Si<sub>0.75</sub>Ge<sub>0.25</sub>(001)-2×1 with co-adsorbed H on surrounding sites, reaction SiHCl3(g) → SiHCl2* + Cl* (dissociative adsorption) at the two atoms of one dimer (bare Si and bare Si), 2.41 nm² cell / rev-vdW-DF2//r2SCAN+rVV10 (remark: r2SCAN+rVV10 missed its lab check on barriers; one random arrangement of the alloy) / energy barrier measured from the adsorbed state: 0.20 eV / ΔE<sub>TS</sub> with reactants at infinite separation as reference: -0.16 eV / reverse activation energy: 2.12 eV / overall energy barrier (largest rise from any state to a later one): 0.20 eV
SiHCl<sub>3</sub> on partially silylated alpha-cristobalite SiO<sub>2</sub>(101) with 2.4 OSiMe3 and 2.4 OH per nm², coverage 0.61 per nm², intact / ωB97M-V//r2SCAN+rVV10 (remark: not checked against measurements; one of several forms of this termination) / E<sub>ad</sub> (negative values indicate attraction to the surface): -0.44 eV